Simulation summary

[LDA] Si3CO8 in C2, monoclinic: electron effective mass = 0.53 m_e
[r²SCAN] Nb5Cr in Cmmm, at 15 GPa: lowest q = 0 optical phonon frequency ν_opt (minus sign if imaginary) = 132.2 cm⁻¹
[WC] ordered In0.75Ga0.25Sb in Pmm2, orthorhombic: volume per atom = 33.6 A^3/atom
[PBEsol] InGeGaTe3 in I4mm, tetragonal (remark: doubtful: the average over energy may be far from the value at the Fermi level itself, and can even change the other way): average DOS within approximately ±0.2 eV of the Fermi level = 0.374 states/eV per atom
[r²SCAN] Y2Sc2Si2N in I4/mmm: average DOS within approximately ±0.2 eV of the Fermi level = 0.789 states/eV per atom
[r²SCAN] MgCa3O4 in Cmmm, orthorhombic: D_calc = 3.384 g/cm^3, mean nearest-neighbor separation = 2.301 angstrom, lattice parameter along the a axis = 6.617 angstrom, unit-cell parameter b = 9.348 angstrom, unit-cell edge length c = 3.309 angstrom, Ca-site bond length averaged over the 6 nearest neighbours = 2.364 angstrom
[PBEsol] Ba2SrInN in P4/mmm, tetragonal: average DOS within approximately ±0.2 eV of the Fermi level = 1.205 states/eV per atom, polycrystalline shear modulus in the Voigt-Reuss-Hill approximation = 16.81 GPa, Hill-averaged Young's modulus = 43.36 GPa, elastic constant C11 = 44.33 GPa, elastic constant C12 = 29.39 GPa, elastic constant C13 = 24.11 GPa
[HSE06] LaIn in Imma, orthorhombic: average DOS within approximately ±0.2 eV of the Fermi level = 0.381 states/eV per atom, average electron speed at the Fermi level = 5.907 10⁵ m/s
[r²SCAN] TiIrCoGe in I-4m2, +2% uniaxial strain along [001]: lowest q = 0 optical phonon frequency ν_opt (minus sign if imaginary) = 120.1 cm⁻¹
[HSE06] Li2ZnAsS4 in I-42m, tetragonal: E_f = -0.73 eV/atom
[r2SCANh] RbBa2TaO5 in Immm, orthorhombic, -1.6% biaxial strain in the (010) plane: calculated bandgap energy = 4.67 eV
[PBEsol+DMFT] VZrCN in P4/nmm, tetragonal: largest long-lived d-shell local moment in the paramagnetic state = 0.243 Bohr magnetons, highest instantaneous on-site magnetic moment of the d electrons = 1.781 Bohr magnetons, QP mass enhancement = 1.254